With DFT-r2SCAN, we obtain for Li1 O4 P1 Zn1 [Pna2_1] (remark: signs depend on the cell's orientation) a Pockels coefficient (r23) of -1.00 pm/V, a Pockels coefficient (r51) of 0.89 pm/V, a Pockels coefficient (r42) of -0.83 pm/V, a Pockels coefficient (r13) of 0.81 pm/V and a Pockels coefficient (r33) of -0.01 pm/V.
With r2SCAN and r2SCAN+rVV10, we obtain for Bi1 Mg1 Sb1 Sr2 [Cmc2_1] (remark: signs depend on the cell's orientation) a Pockels coefficient (r23) of 2.51 pm/V, a Pockels coefficient (r42) of 1.54 pm/V, a Pockels coefficient (r33) of 1.50 pm/V, a Pockels coefficient (r13) of 0.68 pm/V and a Pockels coefficient (r51) of -0.46 pm/V.
Calculations on Ag2 As1 Cu1 O4 [P1] with DFT-r2SCAN (remark: signs depend on the cell's orientation) yield a Pockels coefficient (r11) of 18.3 pm/V, a Pockels coefficient (r53) of 12.0 pm/V, a Pockels coefficient (r62) of 8.72 pm/V, a Pockels coefficient (r31) of 8.22 pm/V, a Pockels coefficient (r22) of -6.73 pm/V and a Pockels coefficient (r42) of -5.26 pm/V.
Calculations on Be1 Cd1 Se2 [I-42d] with DFT-r2SCAN (remark: signs depend on the cell's orientation) yield a Pockels coefficient (r63) of -2.46 pm/V and a Pockels coefficient (r41) of -1.69 pm/V.
With DFT-r2SCAN, we obtain for B3 Br1 O9 Sr5 [C222_1] (remark: signs depend on the cell's orientation) a Pockels coefficient (r41) of -0.28 pm/V, a Pockels coefficient (r63) of -0.18 pm/V and a Pockels coefficient (r52) of -0.09 pm/V.
With DFT-r2SCAN, we obtain for Mg2 S3 Zn1 [Cc] (remark: signs depend on the cell's orientation) a Pockels coefficient (r51) of -0.26 pm/V, a Pockels coefficient (r13) of -0.23 pm/V, a Pockels coefficient (r31) of 0.02 pm/V and a Pockels coefficient (r53) of -0.02 pm/V.
With r2SCAN and r2SCAN+rVV10, we obtain for In2 Mg1 Te4 [I-4] (remark: signs depend on the cell's orientation) a Pockels coefficient (r63) of -5.86 pm/V, a Pockels coefficient (r41) of -5.46 pm/V, a Pockels coefficient (r51) of 1.09 pm/V and a Pockels coefficient (r13) of 1.08 pm/V.
Calculations on ordered Mg0.5Zn0.5O [I-42d] with DFT-r2SCAN (remark: signs depend on the cell's orientation) yield a Pockels coefficient (r63) of 1.83 pm/V and a Pockels coefficient (r41) of 1.76 pm/V.
With DFT-r2SCAN, we obtain for F7 Hf1 Y1 [P2_1] (remark: signs depend on the cell's orientation) a Pockels coefficient (r41) of -0.04 pm/V and a Pockels coefficient (r63) of -0.01 pm/V.
With DFT-r2SCAN, we obtain for stillwellite-type SrBPO5 (remark: signs depend on the cell's orientation) a Pockels coefficient (r41) of -0.28 pm/V and a Pockels coefficient (r11) of 0.13 pm/V.
Calculations on Nb2 Pd1 Ru1 Sn2 [I-42d] with DFT-r2SCAN (remark: signs depend on the cell's orientation) yield a Pockels coefficient (r63) of 2.61 pm/V and a Pockels coefficient (r41) of 2.42 pm/V.
Calculations on Mo1 Se6 W2 [P-6m2] with r2SCAN and r2SCAN+rVV10 (remark: signs depend on the cell's orientation) yield a Pockels coefficient (r22) of 0.27 pm/V.
Calculations on Ca1 P2 Sr1 Zn1 [Cmc2_1] with DFT-r2SCAN (remark: signs depend on the cell's orientation) yield a Pockels coefficient (r23) of -3.74 pm/V, a Pockels coefficient (r42) of -2.94 pm/V, a Pockels coefficient (r51) of -0.87 pm/V, a Pockels coefficient (r33) of -0.40 pm/V and a Pockels coefficient (r13) of 0.12 pm/V.
Calculations on Al2 S5 Sn2 [Pna2_1] with DFT-r2SCAN (remark: signs depend on the cell's orientation) yield a Pockels coefficient (r33) of -11.9 pm/V, a Pockels coefficient (r23) of -4.17 pm/V, a Pockels coefficient (r42) of -1.13 pm/V, a Pockels coefficient (r51) of -0.75 pm/V and a Pockels coefficient (r13) of 0.52 pm/V.
With DFT-r2SCAN, we obtain for SrAl2As2O7 [R32] (remark: signs depend on the cell's orientation) a Pockels coefficient (r11) of -1.03 pm/V and a Pockels coefficient (r41) of -0.10 pm/V.
Calculations on IrAsTe [P213] with DFT-r2SCAN (remark: signs depend on the cell's orientation) yield a Pockels coefficient (r41) of 0.45 pm/V.